{"formula": "polar orthorhombic HfO2", "sg": "Pca21", "case": "complex of a Sc dopant on a Hf site and an Al dopant on a Hf site, charge -1, spin 1/2, about C1 symmetry, nucleus: Al with 6 O at 1.91 to 2.03 Å, part of the defect, 1.91 Å from the atom with the most spin", "xc": "HSE06", "remark": "this charge is never the stable one; the electron may be partly the host's own; the isotropic part lacks core polarization", "a_iso(²⁷Al) [MHz]": -30.0, "b(²⁷Al) = (A∥ − A_iso)/2 [MHz]": 1.07}
{"formula": "zinc-blende BN", "case": "Fe dopant on a B site, net spin 0 μB at charge +1 and 1 μB at charge 0, in a metastable form at charge 0", "xc": "r²SCAN", "remark": "this method missed its lab check", "(+/0) charge transition level above the VBM [eV]": 1.77, "(+/0) charge transition level below the CBM [eV]": 3.22}
{"formula": "bixbyite In2O3", "sg": "Ia-3", "case": "N on O's site, net spin 0 μB at charge +1 and 1 μB at charge 0", "xc": "r²SCAN", "remark": "one charge is never the lowest (negative U); one vibration describes it poorly; such values missed their lab check", "effective phonon frequency ħΩ for charge state +1 in the +1/0 configuration coordinate diagram [meV]": 52, "effective phonon frequency ħΩ for charge state 0 in the +1/0 configuration coordinate diagram [meV]": 35}
{"formula": "Y-substituted Hf site in an a-HfO2 layer stack contacted by TiN(001) electrodes", "case": "2.4 Å from the electrode's outer plane at interface 1, at a site bonded to 1 N + 5 O, 8.6×10¹³ per cm²", "xc": "GGA-PBEsol", "remark": "one site in one model; another form of the defect shifts it differently; only its sign was checked against measurements", "change in n-type Schottky barrier height, ΔSBH_n (positive with rising EWF) [eV]": 0.30}
{"formula": "amorphous Ga-Zn oxide (Ga:Zn = 1:2)", "case": "Zn atom (bonded to 4 O; 3.54 Å from the defect) at interstitial H (charge -1; as a hydroxyl; nearest metals Ga at 2.5 Å, Zn at 2.6 Å, Zn at 2.7 Å, Zn at 2.8 Å and Ga at 2.8 Å)", "xc": "LAK on r2SCAN geometries", "remark": "such values missed their lab check; a learned potential made the glass; metals trap two of the electrons, and in HSE06 such forms are almost never as stable as charge +1; the sign means little, as η is near 1", "electric quadrupole interaction constant C_Q(⁶⁷Zn) [MHz]": 18.4}
{"formula": "SiMe4 adsorbed on bare GaN(10-10)", "case": "coverage 1.01 per nm², intact", "xc": "r2SCAN+rVV10", "d_min(C_ads···Ga_surf), nonbonded [angstrom]": 2.79, "largest-magnitude change in C-H bond length on adsorption (signed) [angstrom]": 0.011}
{"formula": "Hf", "sg": "P63/mmc", "case": "Be migration by the vacancy mechanism, on Hf's site, paired with a vacancy of Hf", "xc": "RPBE on r2SCAN geometries", "remark": "the same calculation in r2SCAN missed its lab check on differences between solutes", "diffusion activation energy at the equilibrium vacancy concentration [eV]": 3.05, "Ea for diffusion at constant cv [eV]": 0.80}
{"formula": "gaseous CdH2", "case": "name: cadmium dihydride", "xc": "binary-encounter-Bethe (BEB) theory on G0W0 levels//ωB97X-D3(BJ)", "remark": "not checked against measurements", "electron energy at the ionization cross section maximum [eV]": 76}
{"formula": "rock-salt MgO", "case": "Cu dopant on a Mg site, charge +1, spin 1, about Oh symmetry, nucleus: Mg with 6 O at 2.08 to 2.11 Å, 2.98 Å from the atom with the most spin, mean of 12 alike", "xc": "DD-PBE0 on HSE06 geometries", "remark": "the isotropic part lacks core polarization", "²⁵Mg Fermi contact term a_iso [MHz]": 0.44, "anisotropic ²⁵Mg hyperfine coupling constant b (A∥ = a + 2b) [MHz]": -0.12}
{"formula": "RhH(CO)4* → Rh(CO)4* + H* on Rh(111) already carrying 7.9 × 10¹⁴ O adatoms/cm²", "case": "1.01 nm² cell", "xc": "optB88-vdW//rev-vdW-DF2", "remark": "the same calculation in rev-vdW-DF2 missed its lab check on clean surfaces' barriers; the layer rearranges into a higher form than its reference, and a lower one may exist; the search may have missed a lower arrangement of the layer; the saddle is mainly another motion than the bond's breaking", "transition-state energy referenced to the vapor-phase reactant [eV]": -1.47}
{"formula": "monoclinic ZrO2", "case": "Ag dopant on a Zr site, charge +2, spin 1/2, about C1 symmetry, nucleus: O with 1 Ag at 2.02 Å and 2 Zr at 2.18 to 2.26 Å, 2.63 Å from the atom with the most spin", "xc": "r2SCAN on HSE06 geometries", "remark": "a lower, rearranged state exists", "oxygen-17 quadrupole coupling constant (QCC) [MHz]": -10.7, "site spin magnetisation (Voronoi-cell integration) [electrons]": 0.061}
{"formula": "neutral Si–O bond hydrolysis in SiF3–OSi(OH)3 (SiO2 cluster model) in water", "case": "6 further explicit waters, in pure water, associative path", "xc": "LC-ωPBE-D3(BJ)/SMD//B3LYP-D4", "remark": "this method missed its lab check", "Gibbs energy change ΔG for forming the prereaction complex from the separated reactants at 25 °C [kJ mol⁻¹]": 8.1, "Gibbs free energy change at 25 °C from the separated reactants to transition state 1 (Si-O bond-forming step) [kJ mol⁻¹]": 14.8, "G_rel of the 1st intermediate (adduct, T = 25 °C, referenced to separated reactants) [kJ mol⁻¹]": -10.2, "Gibbs free energy change from the separated reactants to the second intermediate, an adduct, at 25 °C [kJ mol⁻¹]": -13.1, "G_rel of the 3rd TS (H transfer, T = 25 °C, zero at separated reactants) [kJ mol⁻¹]": 17.4, "G_rel of the 3rd intermediate (adduct, T = 25 °C, zero at isolated reactants) [kJ mol⁻¹]": 14.6}
{"formula": "Ni(111) substrate under thermal ALD of Ni (Ni(dmap)2 dose, then N2H4)", "case": "doses: 10 Pa for 2 s then 100 Pa for 10 s, with 5 s purges, dmap: 1-dimethylamino-2-propoxide", "xc": "a mean-field microkinetic model on rev-vdW-DF2 (worse than guessing on published processes)", "remark": "this model missed its lab check; may miss an oxide, with no Hubbard U; the model has no sink for the precursor's carbon, so any that stays limits growth; no sign that the precursor is stable; saturation is unsure, as dense layers rebuild the surface; rests on which adsorbates are assumed to crowd each other; the precursor may go on decomposing, so the real window may end far lower; the film may be impure", "ALD window upper limit (scan range 50–400 °C) [°C]": 325}
{"formula": "amorphous oxide with a metal composition of In:Ga:Zn = 2:3:1", "case": "O atom (bonded to 2 In and 1 Ga; 3.92 Å from the defect) at interstitial H (charge -1; as H on metal; nearest metals In at 1.7 Å, In at 3.0 Å, Ga at 3.1 Å, Ga at 3.3 Å and Ga at 3.6 Å)", "xc": "HSE06 on r2SCAN geometries", "remark": "such values missed their lab check; a learned potential made the glass; usually not the lowest form at this charge", "oxygen-17 quadrupolar coupling C_Q [MHz]": 5.00}
{"formula": "bare InP(111)A-(2×2)", "case": "reaction Si2H6(g) → SiH3* + SiH3* (dissociative adsorption; SiH3 goes to the In atom and SiH3 to the P atom) at two bonded surface atoms (bare In and bare P), 1.80 nm² cell", "xc": "transition-state theory on HSE06-D3(BJ)//r2SCAN+rVV10", "remark": "r2SCAN+rVV10 missed its lab check on barriers", "log10 of the gas-surface reaction rate in s⁻¹ per free site at a reactant gas pressure of 1 Torr and 400 °C": -4.3, "log10 of the gas-surface reaction rate in s⁻¹ per free site at a reactant gas pressure of 1 Torr and 550 °C": -3.1, "log10 of the gas-surface reaction rate in s⁻¹ per free site at a reactant gas pressure of 1 Torr and 700 °C": -2.3, "log10 of the rate constant in s⁻¹ from the adsorbed state at 400 °C": 2.2, "log10 of the rate constant in s⁻¹ from the adsorbed state at 550 °C": 3.9, "log10 of the rate constant in s⁻¹ from the adsorbed state at 700 °C": 5.1}
{"formula": "bare bixbyite Sc2O3(111)", "case": "reaction Sc(hfac)2* + Hhfac(g) → Sc(hfac)3* + H* (on O) at a top Sc atom (originally bonded to 5 O), 1.67 nm² cell", "xc": "RPBE//r2SCAN+rVV10", "remark": "not checked against measurements; a state may be metastable; crowded by its periodic images; the last uptake includes an O atom's return to its site", "reaction energy of ligand uptake [eV]": -0.16}